Mn2CoGe (space group F-43m), [110]–[001] shear strain: +1.5%
functional: MACE-MPA-0 (machine-learned potential)
E_strained − E_unstrained: 1.178 meV atom⁻¹
stress in shear: 2.118 GPa